Task: estimate the r2SCAN meta-GGA result for RbLiZnTe2 in P3m1 (remark: doubtful).
Answer: one-third of the trace of the high-frequency dielectric tensor 5.425 and zero-frequency electronic refractive index (directional average) 2.329